DFT results

CdIn2Se4 in I-42m, no. 121 | r²SCAN+rVV10 | volume 28.4 Å³ per atom